1. HfNbCuSi2 in #12, tantalum incorporated on the niobium sublattice (Ta_Nb), 1 in 6: SOGGA DOS near E_F (about ±0.4 eV) 0.288 states/eV per atom
2. NaBTiO4 in I-4: MACE-MPA-0 (machine-learned potential) average volume per atom 13.1 Å3/atom
3. Pb7Se3Te4 in #8, neutral tellurium on the lead site (Te_Pb) (site 7 of 7), 42-atom cell: DFT (PBEsol) (remark: doubtful: the moment doesn't fit the electron count, so bands are partly filled on this k-mesh) net spin magnetisation per cell 0.657 μB, largest local spin magnetic moment μ_spin 0.178 μB
4. Mn2VPO7 in #8: HSE06 hybrid DFT computed widest gap in the density of states around E_F 2.997 eV, computed HOMO-LUMO energy gap ΔE_HL 2.997 eV, largest local spin magnetic moment μ_spin 4.383 μB
5. Au5Ag2Al(100) surface in #55, 5.6 Å film: MGGAC DOS near E_F (about ±0.2 eV) 0.361 states/eV per atom
6. zinc-blende BP, manganese incorporated on the boron sublattice (Mn_B), 1 in 27: SevenNet-0 (machine-learned potential) energy of substitution 1.90 eV
7. Bi2Se2Te, sulfur incorporated on the selenium sublattice (S_Se) (3-fold site) in a sheet, 25% S: HSE06 hybrid DFT computed widest gap in the density of states around E_F 1.438 eV, computed HOMO-LUMO energy gap ΔE_HL 1.438 eV
8. Ba8Sb3AsH4 in I4mm: DFT (PBEsol) average volume per atom 29.9 Å3/atom
9. Cr2PdTe6 in #162: r2SCAN+rVV10 DOS near E_F (about ±0.2 eV) 0.377 states/eV per atom, near-E_F spin polarization 16.24 %, largest local spin magnetic moment μ_spin 3.067 μB
10. CrAl4, (101)-cut slab, about 12 Å thick ({215} on the underlying tetragonal axes), with Au for the outermost Al: PBEsol+DMFT max. long-lived d moment (PM state) 3.560 μB, instantaneous d-shell moment (maximum over sites) 3.781 μB
11. SrBeF4 in #14, copper incorporated on the beryllium sublattice (Cu_Be), 1 in 8: r2SCAN meta-GGA net spin magnetisation per cell 1 μB, largest local spin magnetic moment μ_spin 0.763 μB
12. Ta6Te3S in #38: SevenNet-0 (machine-learned potential) (remark: doubtful: it includes the strain energy of another functional's geometry) formation energy -0.41 eV/atom
13. TiPd2 in I4/mmm, (001) surface, 8.6 Å film: BEEF-vdW (remark: doubtful: it includes the strain energy of another functional's geometry) surface energy γ 1.53 J m-2
14. Ir3Cu2 in R-3m, (0001) surface, 10.7 Å film: DFT (PBEsol) surface energy γ 2.56 J m-2
15. Ta4Ru(100) surface in #87, 7.2 Å film: HSE12s work function φ 3.88 eV
16. c-Zr3N4 in #220, indium incorporated on the zirconium sublattice (In_Zr), 1 in 12: r2SCAN+SOC computed widest gap in the density of states around E_F 1.362 eV, computed HOMO-LUMO energy gap ΔE_HL 0.000 eV; vs expt.: undoped Zr3N4 (cubic (c-Zr3N4), I-43d): band gap 1.6 eV